Calculations on trigonal Bi<sub>2</sub>GeS<sub>7</sub>Sb<sub>2</sub> (space group P3m1) with DFT-LDA (remark: doubtful: it includes the strain energy of another functional's geometry) yield a formation energy of -0.37 eV per atom. With HSE06@PBE, we obtain for Ge3SiO8 (space group C2/m) a calculated band gap of 4.29 eV. Calculations on B2 AgMg (space group Pm-3m) with SevenNet-0 (machine-learned potential) yield a bulk modulus of 59 GPa. As measured, AgMg (Pm-3m) has a bulk modulus of 67.6 GPa (beta', single crystal, 150 K, from single-crystal elastic constants). Calculations on Ga2Al3As5 (space group I-4m2) (+1.6% biaxial strain in the (001) plane, other dimensions held) with GGA-PBE yield a lowest optical phonon at the zone centre (negative if imaginary) of 58.27 cm⁻¹. Calculations on Cd2SeTe (space group P3m1) (-2% uniaxial strain along [1-100]) with GGA-PBEsol yield a lattice constant a of 4.378 Å, a lattice constant c of 7.286 Å, a density of 5.836 g/cm³, a mean distance to the nearest neighbour of 2.667 Å, a shortest distance from Te to its first shell of neighbours of 2.757 Å and a longest distance from Te to its first shell of neighbours of 2.802 Å. With DFT-LDA, we obtain for orthorhombic Mo<sub>2</sub>O<sub>8</sub>TiV (space group Pmmm) a spin polarisation near the Fermi level of 17.12 % and a largest spin moment on one atom of 1.083 μB. Calculations on orthorhombic CuSn<sub>4</sub> (space group Ccce) with r2SCAN meta-GGA yield a density of states within about 0.2 eV of the Fermi level of 0.399 states/eV per atom. Calculations on trigonal N<sub>2</sub>SiZn (space group P3m1) (+2.4% (0001) biaxial strain) with AM05 yield a volume of 10.8 Å³ per atom.